Calculated properties

| formula | case | functional | remark | molecular adsorption energy (negative if bound) [eV] |
|---|---|---|---|---|
| bare a-HfO2 | MoCl5 adsorbed, surface cell area 1.19 nm² | rev-vdW-DF2//r2SCAN+rVV10 | this method missed its lab check on desorption; one patch of a glass that a learned potential made | -2.83 |
| NH-covered TiN(111) with one group on every site that the next nitrogen layer would occupy | HfCl4 adsorbed, surface cell area 0.93 nm² | RPBE//r2SCAN+rVV10 | not checked against measurements | 0.37 |
| bare Ru(0001) | HfCl4 adsorbed, 1.01 nm² cell | optB88-vdW//r2SCAN+rVV10 | not checked against measurements | -2.38 |
| bare W(110) slab | methoxo(methyl)bis(methylcyclopentadienyl)hafnium adsorbed on a full inhibitor layer of butanethiol (bound by BuSH → C4H9* + S* + ½ H2; 2.7 per nm²), less one molecule per cell,, surface cell area 1.48 nm² | rev-vdW-DF2//r2SCAN+rVV10 | not checked against measurements | -0.96 |
| amorphous SiO2 surface with an OH density of 4.1 nm⁻² | tricarbonyl(cycloheptatriene)molybdenum adsorbed on a full inhibitor layer of (dimethylamino)trimethylsilane (bound by SiMe3(NMe2) + H* → SiC3H9* + C2H7N; 2.8 per nm²), surface cell area 1.45 nm² | HSE06-D3(BJ)//r2SCAN+rVV10 | not checked against measurements; one patch of a glass that a learned potential made; the slab has a lower form | -0.66 |
| β-Si3N4(0001) with 6.0 OH/nm² and 6.0 NH/nm² | trichloro(cyclopentadienyl)hafnium adsorbed, surface cell area 1.50 nm² | ωB97M-V//r2SCAN+rVV10 | not checked against measurements; includes a surface proton's move; the slab has a lower form | -1.33 |
| Cl/Si(100)-(2×1) at one Cl per dimer atom | BCl3 adsorbed, surface cell area 1.18 nm² | HSE06-D3(BJ)//r2SCAN+rVV10 | not checked against measurements | -0.30 |
| Cu2O(100) slab with 5.6 bridge-bonded OH per nm² (native Cu oxide model) | tricarbonyl(trimethylenemethane)ruthenium adsorbed on a full inhibitor layer of acetic acid (bound by AcOH + OH* → C2H3O2* + H2O; 5.6 per nm²), less one molecule per cell,, surface cell area 1.43 nm² | r2SCAN+rVV10 | not checked against measurements | -0.71 |